First-principles data

Formula  System  Method  Remark  Result
zinc-blende ZnS  helium interstitial defect, in the lowest-energy configuration along its migration path  PBEsol  not checked against measurements  defect relaxation volume for q = 0 4.3 Å3
the reaction PFO* → PO* + F* on Rh(100)  -  rev-vdW-DF2  -  TS P···F distance (bond cleavage) 2.24 angstrom; magnitude of the TS imaginary frequency with the slab atoms held fixed 153 cm-1; net Bader charge of the adsorbate at the transition state -0.38 e; zero-point energy correction to the forward activation energy -0.04 eV